First-principles data

The (112̄0) facet of trigonal Nd₂O₂S (neodymium oxysulfide) (#164) (t_film = 3.9 Å) was studied in PET-OMat-S (machine-learned potential), where its surface energy equals 0.9 J/m2. Within BEEF-vdW, the (100) surface of Co2PtNi4 (Imm2) (5.1 Å film) (remark: doubtful: it includes the strain energy of another functional's geometry) is found to have a surface energy of 2.2 J/m2.